Simulation summary

Task: estimate the mBEEF result for a neutral Sb-on-Au antisite (next to 5 In and 3 Sb) in Au4In3Sn3Sb2 [Cm] (36-atom cell, from the pure elements) (remark: doubtful: it includes the strain energy of another functional's geometry).
Answer: defect formation energy 1.40 eV

Task: estimate the N12 result for Mn₃Ga₂Al₂(100) [C2/m, No. 12] (4.0 Å film).
Answer: computed band gap 0.00 eV